RuO4 in C2/c (at 1.5 GPa) was studied in BEEF-vdW, where its volume equals 16.2 Å³/atom.